Calculations on Pt replacing Mg (Pt_Mg) in MgO (charge -1, spin 1/2, about D4h symmetry, nucleus: Pt with 6 O at 2.24 to 2.45 Å, part of the defect and with the most spin) with PBEsol on HSE06 geometries (remark: transition-metal guests' couplings missed their lab check; the orbital term is left out, and may be large) yield an anisotropic ¹⁹⁵Pt hyperfine coupling constant b (A∥ = a + 2b) of -295 MHz.
Calculations on the recoil ejection of WCl from the surface of initially clean W(110) surface with Cl at a coverage of 10.6 × 10¹⁴ cm⁻² (single 10.86 eV recoil event, entire WCl fragment knocked perpendicularly away from the surface, initially held by 10 W–W bonds with its W atom 2.38 Å lower than the highest atom, lateral cell area 0.85 nm², 0 K) with r2SCAN molecular dynamics yield a net restoring force F acting on the recoiling WCl at 181.91 fs of -1.42 eV/Å, a net restoring force F acting on the recoiling WCl at 217.63 fs of 0.68 eV/Å, a net restoring force F acting on the recoiling WCl at 257.82 fs of 1.59 eV/Å and a net restoring force F acting on the recoiling WCl at 311.41 fs of 1.59 eV/Å.
Calculations on the band of the Ge-Si stretch of SiH2 bonded to Cl and Ge (mixed with the motion of the slab's own bonds; one mode per cell) at the reacting site after the step SiH3Cl(g) → SiH2Cl* + H* (at the two atoms of one dimer (bare Si and bare Ge)) on clean Si(001)-(2×1) surface (2.4 nm² supercell) with rev-vdW-DF2 (remark: not checked against measurements; the product may have lower forms) yield an infrared band strength per cell for out-of-plane polarisation of 0.1 km/mol.
Calculations on Ti at an interstitial site (Ti_i) in ordered In0.5Al0.5P (space group P-4m2) with HSE06 (remark: a lower state may be missing; less sure for a partly filled d or f shell; this method missed its lab check) yield a (3+/2+) charge transition level above the VBM of 0.60 eV, a (3+/2+) charge transition level below the CBM of 1.67 eV, a (2+/+) charge transition level above the VBM of 0.88 eV, a (2+/+) charge transition level below the CBM of 1.38 eV, a (+/0) charge transition level above the VBM of 2.22 eV and a (+/0) charge transition level below the CBM of 0.05 eV.
With r2SCAN, we obtain for a Ga atom (bonded to 4 O; 3.33 Å from the defect) at an O vacancy holding two H (charge 0; as two H on metals; the missing O was bonded to 3 Ga and 1 Zn; nearest metals Ga at 1.7 Å, Ga at 2.0 Å, Ga at 2.4 Å, Zn at 2.7 Å and Ga at 3.5 Å) in amorphous 1:4:1 indium-gallium-zinc oxide (remark: such values missed their lab check; a learned potential made the glass) a ⁷¹Ga NMR quadrupolar coupling parameter C_Q of 10.9 MHz and an electric field gradient asymmetry parameter of 0.65.
With r2SCAN, we obtain for Si on P's site at the P core of the 30° Shockley partial in InP (space group F-43m) (Burgers vector 1/6⟨112⟩, line along ⟨110⟩, glide plane (111), core structure: glide set, with its core atoms paired along the line, one defect per 16.7 Å of line) a distance between Si and its closest neighboring atom at the core, charge -1 of 2.33 Å, a Löwdin Q(Si), core site, charge state -1 of -0.11 e, a lowest-energy site to core center distance (q = -1) of 0.6 Å and an excess Voronoi cell volume in the defect-free core at its preferred segregation site (charge state -1) of -3.5 %.
With HSE06, we obtain for a P-vacancy complex (P_Ge–V_Ge) in Ge (at the measured lattice, charge -2, spin 1/2, about Cs symmetry, nucleus: Ge with 4 Ge at 2.45 to 2.46 Å, 4.32 Å from the atom with the most spin, mean of 2 alike) (remark: probably depends on the cell's size; sensitive to the k-mesh) a net unpaired spin inside the atomic Voronoi polyhedron of 0.017 electrons, a local s-channel spin population (PAW-sphere projection) of 0.001 electrons and a site-projected net spin of p character (PAW sphere) of 0.009 electrons.
Calculations on a neutral Ge atom on C's site in C(001)-(2×1):H (surface cell area 1.01 nm²) with r2SCAN+rVV10 yield a q_Bader(Ge), first atomic layer of 1.41 e, a q(Ge) from Bader partitioning, layer 2 of 1.54 e, a Bader charge of the Ge atom (in the third atomic layer (between the dimer rows)) of 1.67 e, a Bader charge of the Ge atom (in the third atomic layer (under a dimer row)) of 1.71 e, a Bader charge of the Ge atom (in the fourth atomic layer (between the dimer rows)) of 1.68 e and a Bader charge of the Ge atom (in the fourth atomic layer (under a dimer row)) of 1.71 e.
Calculations on the dissociation of adsorbed MoO(OH)Br2 into adsorbed MoOBr2 and OH on the Si-terminated Mo5Si3(110) surface with optB88-vdW//rev-vdW-DF2 (remark: this method puts whole depositions too far uphill) yield an energy of reaction with all species adsorbed separately of -0.20 eV.
Calculations on an O atom (bonded to 2 Ga and 1 Zn; 3.18 Å from the defect) at interstitial H (charge -1; as a hydroxyl; nearest metals Ga at 2.4 Å, Zn at 2.5 Å, Ga at 2.7 Å, Zn at 2.8 Å and Ga at 2.9 Å) in amorphous Ga-Zn oxide (Ga:Zn = 2:1) with HSE06 on r2SCAN geometries (remark: such values missed their lab check; a learned potential made the glass; metals trap two of the electrons; includes a lasting rearrangement of the glass; the sign means little, as η is near 1) yield a ¹⁷O quadrupole coupling constant (C_Q) of 5.30 MHz.
Calculations on a Ga atom (neighbours O at 1.85, 1.86, 1.89, 1.91 and 2.05 Å; nearest metal Ga at 2.79 Å; 2.59 Å from the defect) at interstitial H (charge +1; as a hydroxyl; nearest metals Ga at 2.3 Å, Ga at 2.6 Å, Ga at 2.8 Å, Ga at 2.8 Å and Ga at 2.8 Å) in amorphous In-Ga oxide (In:Ga = 1:5) with LAK on r2SCAN geometries (remark: such values missed their lab check; a learned potential made the glass) yield a ⁷¹Ga NMR quadrupolar coupling parameter C_Q of -5.1 MHz and an electric field gradient asymmetry parameter of 0.45.
Calculations on an O atom (bonded to 2 Ga and 1 Zn; 2.61 Å from the defect) at interstitial H (charge -1; as H on metal; nearest metals Zn at 1.7 Å, Ga at 1.8 Å, Ga at 2.7 Å, Zn at 2.8 Å and Zn at 3.0 Å) in gallium zinc oxide (amorphous, 1 Ga per 2 Zn) with HSE06 on r2SCAN geometries (remark: such values missed their lab check; a learned potential made the glass; usually not the lowest form at this charge; includes a lasting rearrangement of the glass) yield a ¹⁷O quadrupole coupling constant (C_Q) of 5.96 MHz.
Calculations on a C atom (in a molecule with no bond to the surface; bonded to O and Mo; one of 6 alike) of intact adsorbed Mo(CO)6 on amorphous HfO2 with a surface OH density of 6.7 nm⁻² (θ = 0.84 nm⁻²) with r2SCAN ΔSCF on r2SCAN+rVV10 geometries (remark: its lab check passed, but had no case like this; one small patch, and a learned potential made the glass; less sure, as electrons probably drifted into a level that the hole pulls down) yield a C 1s BE (vs. E_vac of the adsorbate-free surface, one-point calibration to experiment) of 292.56 eV.
With ωB97M-V//r2SCAN+rVV10, we obtain for the reaction Cd* + 2 F* + 2 Hacac(g) → Cd vacancy + Cd(acac)2(g) + 2 HF(g) at a top Cd atom (originally bonded to 7 F) on CdF2(111) surface (surface unit cell of 1.50 nm²) (remark: r2SCAN+rVV10 missed its lab check on which materials etch) an overall reaction energy per atom removed of 3.77 eV.
With r2SCAN on r2SCAN+rVV10 geometries, we obtain for 2H-WSe2 (P63/mmc) with a substitutional Fe_W density of 6.7×10²⁰ cm⁻³ (4.17% of the W sublattice) (bulk layered host, neutral dopant superlattice, pristine r2SCAN+rVV10 lattice constants, dopant site symmetry -6m2, without spin-orbit coupling) (remark: not checked against measurements; another form is close in energy, and other methods may prefer it; the valence band edge is ill-defined) a calculated ⟨EIB⟩ − EV of the lowest majority-spin gap impurity band of 0.11 eV, a calculated bottom of the lowest-lying majority-spin impurity band within the bandgap, relative to the VBM of 0.03 eV, a calculated majority-spin lowest impurity band in the gap, top above the valence band maximum of 0.14 eV, an occupancy f of the lowest majority-spin impurity band (IB) in the gap of 100 %, a PDOS weight on Fe of the lowest majority-spin in-gap impurity state of 24 % and an iron-neighbour weight of the lowest majority-spin impurity band in the gap of 57 %.
Calculations on YCoSi2 (space group Cmcm) with PBEsol + Boltzmann transport (remark: the same calculation in r2SCAN missed its lab check) yield an a-axis phonon-limited resistivity at 673 K of 50.0 uOhm cm, a ρph along the b axis at 673 K of 172 uOhm cm, an electrical resistivity due to phonon scattering at 673 K, current along c of 38.4 uOhm cm and a directionally averaged electron-phonon resistivity at 673 K of 57.9 uOhm cm.